Calculated properties

Calculations on Au2YMg (Amm2, orthorhombic) with DFT (PBEsol) yield a longitudinal wave speed c_L in a polycrystal of 3.410 km s⁻¹, a polycrystalline shear wave velocity of 1.575 km s⁻¹ and a θ_D from the mean sound velocity of 190.7 K.

Calculations on Cd3SeTe2 (C222, orthorhombic) with DFT-LDA yield an average volume per atom of 28.1 Å^3/atom.

Calculations on W4Se5Te3 (P3m1) (+2% biaxial strain in the (0001) plane) with r²SCAN+D3(BJ) yield a cell parameter a of 3.452 Å, a c-axis length of 26.70 Å, a calculated density of 9.120 g/cm³, an average nearest-neighbor distance of 2.597 Å, a shortest W–neighbor distance in the first coordination shell of 2.553 Å and a largest W–ligand distance in the first coordination shell of 2.716 Å.

Calculations on ZrLa2O2 (I4/mmm, tetragonal) with AM05 yield an average volume per atom of 24.3 Å^3/atom.

Calculations on ZrRhAl5 (P4/mmm) with PET-OMAD-S (machine-learned potential) yield a ΔH_f of -0.63 eV per atom.

With optB88-vdW, we obtain for wurtzite lithium bromide (at 4.5 GPa) an electron effective mass of 0.38 m_0.

With mTASK, we obtain for Sn3GeTe4 (P2/c, monoclinic) a median energy of optical transitions of 1.893 eV.

With PET-OMAD-S (machine-learned potential), we obtain for Y6ScInN8 (P2/m) an average volume per atom of 13.7 Å^3/atom.

Calculations on rock-salt indium monophosphide (+1.6% uniaxial strain along [110]) with HSE06 hybrid DFT yield a calculated electronic band gap of 0.00 eV. In experiments on unstrained InP (F-43m), the band gap is 1.3 eV (300 K).

Calculations on IrF4 (Fdd2) (+1% biaxial strain in the (100) plane, other dimensions held) with DFT (PBEsol) yield a calculated electronic band gap of 0.00 eV.

With DFT (PBEsol), we obtain for MnAg2MgO4 (P2/m, monoclinic) (-2.25% biaxial strain in the (001) plane) an average volume per atom of 11.2 Å^3/atom.

With DFT (PBEsol), we obtain for Si4GeSn3 (P3m1, trigonal) (-0.8% biaxial strain in the (0001) plane) an electronic density of states near the Fermi level (within about 0.2 eV) of 0.033 states/eV per atom, an E_strain of 1.636 meV/atom and a mean biaxial stress (tension positive) of -1.231 GPa.

With r2SCAN meta-GGA, we obtain for AuPtRh2Mg4 (R-3m, rhombohedral) an average volume per atom of 15.3 Å^3/atom.

With PBE0, we obtain for CdZnHfSe4 (I-4) a calculated min. direct gap of 3.664 eV.

With BEEF-vdW, we obtain for V4SnCGe4 (I-4m2, tetragonal) a net magnetization of 0.41 μ_B/atom.

With LAK, we obtain for Ir6MoNb (P-6m2, hexagonal) a ΔH_f of -0.53 eV per atom.

With DFT (PBEsol), we obtain for HfMnCu2S4 (I-42m, tetragonal) (+2% biaxial strain in the (010) plane, other dimensions held) (remark: doubtful) a directional harmonic mean hole mass ⟨1/m_h*⟩⁻¹ of 1.195 m_0.

With r²SCAN+SOC, we obtain for In4YLaCa2Si4 (C2/m, monoclinic) an electronic density of states near the Fermi level (within about 0.4 eV) of 0.350 states/eV per atom.

With SevenNet-0 (machine-learned potential), we obtain for Fe3Pd3Co (R3m, rhombohedral) an average volume per atom of 13.5 Å^3/atom.

Calculations on Bi2Pb2S5 (P-3m1, trigonal) with r²SCAN+rVV10 yield an average volume per atom of 25.5 Å^3/atom.

Calculations on ZnCu2La2 (Immm, orthorhombic) with DFT (PBEsol) yield an electronic density of states near the Fermi level (within about 0.2 eV) of 0.851 states/eV per atom.

With N12, we obtain for AlIrTiBe (F-43m, cubic) (remark: doubtful) a mean high-frequency relative permittivity of 24.11 and a static refractive index n(0) averaged over directions of 4.911.

With r2SCAN meta-GGA, we obtain for FeZn6 (Fm-3m) (spins ferromagnetic) a cell parameter a of 7.396 Å, a calculated density of 7.356 g/cm³ and an average nearest-neighbor distance of 2.615 Å.

Calculations on RuTiZrHfN4 (P2/m, monoclinic) with r2SCAN meta-GGA yield a calculated electronic band gap of 0.00 eV.